| Compound | Symmetry | Case | Method | Remark | Result |
|---|---|---|---|---|---|
| Ni<sub>4</sub>Si<sub>2</sub>Zr<sub>3</sub> | P31m | neutral vacancy on the Zr sublattice (V<sub>Zr</sub>), relative to the pure elements, supercell of 27 atoms | HSE | doubtful: it includes the strain energy of another functional's geometry | ΔE<sub>f</sub> 4.05 eV |
| IrSbP | P21/c | - | HSE | doubtful: it includes the strain energy of another functional's geometry | ΔH<sub>f</sub> -0.75 eV per atom |
| MgIrP | P21/c | - | v2-sregTM | - | density of states N(E) averaged over approximately E<sub>F</sub> ± 0.4 eV 0.215 states/eV per atom |
| AlIn<sub>4</sub>P<sub>2</sub>Sb<sub>3</sub>(100) surface | C2 | 19.5 Å thick film | r²SCAN | - | electron affinity 3.39 eV |